r²SCAN+rVV10 predicts that the reaction butanal → C4H7O* + H* (by C-H scission) on bare Mo(110) (1.12 nm² cell) has a transition-state Bader charge of the reacting Mo atom of 0.34 e, a transition-state Bader charge of the reacting C atom of -0.11 e and a transition-state Bader charge of the reacting H atom of -0.20 e.